Calculated properties

We ran MACE-MPA-0 (machine-learned potential) on Mg3Cd3Se2Te4 in P3m1 and found that its minimum optical phonon frequency ω_min at the Γ point (imaginary modes negative) is 19.64 cm^-1. When μ-Nb6Co7 in R-3m, rhombohedral (at a pressure of 5 GPa) is calculated with DFT (r2SCAN), the relative volume variation is -4.487 %.